First-principles data

At the r2SCAN+rVV10 level, benzaldehyde adsorbed on methyl-functionalized amorphous SiO₂ (model of SiOCH) with 2.8 Si-CH₃/nm² and 1.4 OH/nm² (supercell area of 1.45 nm²) (remark: a lower, reacted state exists; one patch of a glass that a learned potential made; the slab may have a lower form) shows a shortest oxygen–hydrogen distance, from the molecule to the surface of 1.79 angstrom and a net QTAIM (Bader) charge of the adsorbed species of 0.03 e.
According to r2SCAN+rVV10, Mo(CO)6 adsorbed on a full inhibitor layer of hexafluoroacetylacetone (enol) (bound by Hhfac + NH2* → C5HO2F6* + NH3; 1.7 per nm²), less one molecule per cell, on a-Si₃N₄ with 4.3 NH₂/nm² and 4.3 NH/nm² (supercell area of 1.16 nm²) (remark: one patch of a glass that a learned potential made; the slab has a lower form) has a shortest oxygen–hydrogen distance, from the molecule to the surface of 2.39 angstrom, a precursor Mo height above the top non-hydrogen atom of the undisturbed layer of -0.1 angstrom and a net QTAIM (Bader) charge of the adsorbed species of -0.02 e.
At the r2SCAN+rVV10 level, tricarbonyl(trimethylenemethane)ruthenium adsorbed on a full inhibitor layer of 3-hexyne (bound by hexyne + H* → C6H11*; 2.8 per nm²) on model native oxide of Cu: Cu₂O(100), bridging OH coverage 5.6 per nm² (supercell area of 1.43 nm²) shows a shortest oxygen–hydrogen distance, from the molecule to the surface of 2.19 angstrom, a precursor Ru height above the top non-hydrogen atom of the undisturbed layer of 1.4 angstrom and a net QTAIM (Bader) charge of the adsorbed species of -0.01 e.
At the r2SCAN+rVV10 level, MoO2Br2 adsorbed on a full inhibitor layer of aniline (bound by aniline + OH* → C6H6N* + H2O; 4.5 per nm²), less one molecule per cell, on amorphous Al₂O₃ with 7.2 OH per 100 Å² of surface (supercell area of 1.11 nm²) (remark: one patch of a glass that a learned potential made; the slab has a lower form) shows a shortest oxygen–hydrogen distance, from the molecule to the surface of 1.99 angstrom, a shortest molybdenum–oxygen distance, from the molecule to the surface of 2.24 angstrom, a shortest bromine–aluminum distance, from the molecule to the surface of 2.62 angstrom, a precursor Mo height above the top non-hydrogen atom of the undisturbed layer of -2.8 angstrom and a net QTAIM (Bader) charge of the adsorbed species of -0.20 e.
According to r2SCAN+rVV10, tricarbonyl(trimethylenemethane)ruthenium adsorbed on a full inhibitor layer of trimethoxy(propyl)silane (bound by Si(nPr)(OMe)3 + H* → SiC5H13O2* + CH4O; 1.6 per nm²) on amorphous Ta2O5 with 4.7 OH per nm² (1.27 nm² cell) (remark: one patch of a glass that a learned potential made; the slab has a lower form) has a shortest oxygen–hydrogen distance, from the molecule to the surface of 2.14 angstrom, a precursor Ru height above the top non-hydrogen atom of the undisturbed layer of -0.7 angstrom and a net QTAIM (Bader) charge of the adsorbed species of -0.01 e.
At the r2SCAN+rVV10 level, trimethoxy(propyl)silane adsorbed on a-WO₃ surface (4.1 OH nm⁻²) representing the native oxide of tungsten (supercell area of 1.46 nm²) (remark: one patch of a glass that a learned potential made) shows a shortest oxygen–hydrogen distance, from the molecule to the surface of 1.56 angstrom and a net QTAIM (Bader) charge of the adsorbed species of 0.10 e.
According to r2SCAN+rVV10, H2O adsorbed on a full inhibitor layer of (dimethylamino)trimethylsilane (bound by SiMe3(NMe2) → SiC5H14N* + ½ H2; 2.0 per nm²) on bare W(110) slab (supercell area of 1.48 nm²) has a shortest oxygen–hydrogen distance, from the molecule to the surface of 2.36 angstrom and a net QTAIM (Bader) charge of the adsorbed species of -0.05 e.
According to r2SCAN+rVV10, MoO2Cl2 adsorbed on a full inhibitor layer of (dimethylamino)trimethylsilane (bound by SiMe3(NMe2) + H* → SiC3H9* + C2H7N; 3.4 per nm²), less one molecule per cell, on amorphous InGaZnO₄ with 6.9 OH per 100 Å² of surface (supercell area of 1.16 nm²) (remark: one patch of a glass that a learned potential made; the slab has a lower form) has a shortest oxygen–hydrogen distance, from the molecule to the surface of 1.78 angstrom, a shortest molybdenum–oxygen distance, from the molecule to the surface of 2.09 angstrom, a precursor Mo height above the top non-hydrogen atom of the undisturbed layer of -1.6 angstrom and a net QTAIM (Bader) charge of the adsorbed species of -0.18 e.